First-principles data

When hexagonal CrPt5 (P-62m, hexagonal) is calculated with DFT (PBEsol) (remark: not the ground state; without LO-TO splitting), the top optical phonon is 194 cm-1.

When orthorhombic La2Pd2ZnHgGa4 (C222, orthorhombic) is calculated with HSE06 hybrid DFT, the calculated band gap is 0.00 eV.

We ran r2SCAN meta-GGA on V2Tl (I4/mmm) and found that its calculated band gap is 0.00 eV.

When triclinic CdInAlSe3Te (P1, triclinic) (+3.6% uniaxial strain along [100]) is calculated with HISS, the calculated band gap is 2.47 eV.

We ran HSE06 hybrid DFT on triclinic SrAgBr6 (P-1, triclinic) and found that its calculated band gap is 0.00 eV.

When TiPt2Al (Fm-3m) is calculated with optB88-vdW, the volume is 15.6 Å³/atom.

When tetragonal TiCoAl (I4mm, tetragonal) is calculated with MS1, the density of states within about 0.2 eV of the Fermi level is 0.963 states/eV per atom and the mean Fermi velocity is 2.120 10⁵ m/s.

When monoclinic BaSrTiSeS3 (P21, monoclinic) is calculated with DFT (PBEsol), the highest zone-centre vibration of the computed cell is 466.4 cm⁻¹.

We ran DFT-LDA on Ru2Ir2Co (Immm) (remark: doubtful: it includes the strain energy of another functional's geometry) and found that its energy of formation is 0.05 eV/atom.

We ran MACE-MPA-0 (machine-learned potential) on orthorhombic Li2Pb (Cmcm, orthorhombic) and found that its energy of formation is -0.29 eV/atom.

When hexagonal BaLa (P-6m2, hexagonal) is calculated with DFT-LDA (remark: doubtful), the mean Fermi velocity is 2.591 10⁵ m/s.

When LiNbO3-type magnesium metatitanate (R3c, rhombohedral) is calculated with HSE06 hybrid DFT, the calculated smallest direct gap is 5.356 eV and the hole mass (harmonic mean over directions) is 1.899 m_e. Measurements on MgTiO3 (R-3) find a band gap of 3.7 eV (298 K).